formula	symmetry	case	method	cell volume per atom [A^3/atom]
CoN2Zr2	I4/mmm, No. 139	-	PBEsol	11.7
Cd3InPd18Ta2	I4mm, No. 107	-	HSE06	15.7
InO4ScZn	R3m, No. 160	(0001) biaxial strain, ε = -2%	WC	12.3
NbTa6W5	Immm, No. 71	(001) biaxial strain, ε = -1.5%	HSE06	16.7
Cu2GaPdSc4	R-3m, No. 166	(11-20) biaxial strain, ε = +1%	PBEsol	17.4
Li2O6SiTe	R3, No. 146	-	PBE0+SOC	9.9
Ag3Ru4	R-3m, No. 166	-	PET-MAD-S 1.6 (machine-learned potential)	15.0
Mn3Ni	Pm-3n, No. 223	-	PBEsol	10.3